Simulation summary

HfZrO4 (space group P212121)
functional: PBE
remark: doubtful: it includes the strain energy of another functional's geometry
energy of mixing from HfO2 and ZrO2 in the Pbca structure: -0.872 meV/atom